Compound & Symmetry & System & Functional & E(lowest unoccupied d) − E$_{CBM}$ (G₀W₀/HSE06) [eV] \\
\hline
NiTcAsO7 & P-3 & start: HSE06 & spin-polarised G0W0@HSE06 & 0.00 \\
NiSeO4 & Cmcm & start: HSE06 & spin-polarised G0W0@HSE06 & 0.64 \\